Calculated properties

When the reaction Ru(acac)3* + O* → Ru(acac)2* + CH3C(O)2CHC(CH3)O* on Ru(0001) (acac: acetylacetonate) is calculated with optB88-vdW//rev-vdW-DF2 (remark: the same calculation in rev-vdW-DF2 missed its lab check; an adsorbed state has a lower form, perhaps behind a barrier; the saddle is only one stage's, and another may be higher; a lower minimum lies just before the saddle; DFT didn't follow the whole path), the activation energy relative to the separately adsorbed reactants is 0.99 eV.

We ran rev-vdW-DF2 on the bimolecular surface reaction of MoCl₅ and AlH₃ adsorbates to AlH₃Cl and MoCl₄ adsorbates on the (110) face of molybdenum (remark: this method missed its lab check; only an estimate, as no saddle converged) and found that its activation energy relative to the separately adsorbed reactants is 0.51 eV.

When the HCOOH* + F* → HCOO* + HF* step on the (110) surface of W is calculated with optB88-vdW//rev-vdW-DF2 (remark: the same calculation in rev-vdW-DF2 missed its lab check; the top lies below the separated reactants or products), the activation energy relative to the separately adsorbed reactants is 0.36 eV.

We ran optB88-vdW//rev-vdW-DF2 on the step HF* + O* → OH* + F* on the (111) facet of Ir (remark: the same calculation in rev-vdW-DF2 missed its lab check; the top lies below the separated reactants or products) and found that its activation energy relative to the separately adsorbed reactants is 0.12 eV.

We ran RPBE//rev-vdW-DF2 on the reaction Rh(acac)* + O* → Rh* + CH3C(O)2CHC(CH3)O* on Rh(211) (acac: acetylacetonate) and found that its activation energy relative to the separately adsorbed reactants is 2.00 eV.